Crystal & Space group & Case & Method & Remark & E_f [eV] \\
\hline
Fe2YGeP & I4mm & neutral Ge_P center, 25-atom supercell, referenced to the pure elements & SCAN+rVV10 & doubtful: it includes the strain energy of another functional's geometry & 1.41 \\
La5As4Bi & R-3m & neutral V_La center (site 1 of 3), 40-atom supercell, referenced to the pure elements & r²SCAN & - & 7.10 \\
CdRaSbF & P4/nmm & neutral Cd_Sb center, 32-atom supercell, referenced to the pure elements & BEEF-vdW & doubtful: it includes the strain energy of another functional's geometry & 1.44 \\
Mo2NbTa & Pmmm & neutral Ta_Mo center (next to 4 Mo and 4 Nb), 32-atom supercell, referenced to the pure elements & vdW-DF2 & doubtful: it includes the strain energy of another functional's geometry & 0.25 \\